Simulation summary

Within hybrid DFT (HSE06), Ge1 N4 Si2 (P2_1/m, #11) is found to have a calculated widest band gap in the vicinity of the Fermi level of 5.318 eV and a calculated energy of the lowest unoccupied state relative to the highest occupied state of 5.318 eV.

Within HSEsol, Fe replacing Zn (Fe_Zn) in Cd1 O3 Zn2 (I-4m2, #119) (1 in 10) (remark: doubtful: the moment doesn't fit the electron count, so bands are partly filled on this k-mesh) is found to have a calculated widest band gap in the vicinity of the Fermi level of 1.335 eV, a calculated energy of the lowest unoccupied state relative to the highest occupied state of 0.000 eV, a total magnetic moment per cell of 4.5 Bohr magnetons and a largest local magnetic moment (spin contribution) of 3.939 Bohr magnetons.